DFT results

HSE06 predicts that Ca on Al's site next to F on O's site in alpha-Al2O3 in R-3c (charge -1, spin 1/2, about C1 symmetry, nucleus: Al with 5 O at 1.81 to 2.04 Å, 2.72 Å from the atom with the most spin) (remark: this charge is never the stable one; the isotropic part lacks core polarization) has a smallest-magnitude principal component of A(²⁷Al) of 127 MHz, an intermediate-magnitude principal value of the ²⁷Al hyperfine tensor of 127 MHz and a ²⁷Al principal hyperfine constant Aii (largest in magnitude) of 152 MHz.
HSE06 predicts that a missing nitrogen atom paired with substitutional sulfur on the nitrogen site (v(N)–S(N)) in aluminium nitride (AlN) (charge +1, spin 1/2, about C1 symmetry, nucleus: Al with 3 N at 1.87 to 1.91 Å, 3.11 Å from the atom with the most spin) (remark: the isotropic part lacks core polarization) has a smallest-magnitude principal component of A(²⁷Al) of 175 MHz, an intermediate-magnitude principal value of the ²⁷Al hyperfine tensor of 176 MHz and a ²⁷Al principal hyperfine constant Aii (largest in magnitude) of 214 MHz.